* rhombohedral C₂MoTi (R3̄m), dilute-limit Br incorporation: r2SCAN heat of solution of Br on C's site 2.78 eV, heat of solution of Br on C's site at saturation 4.16 eV, change of volume by one atom of Br on C's site 17.2 Å³
* rhombohedral C₂Hf₃Zr (R3̄m), dilute-limit Br incorporation: r2SCAN heat of solution of Br on C's site 1.23 eV, heat of solution of Br on C's site at saturation 3.73 eV, change of volume by one atom of Br on C's site 11.4 Å³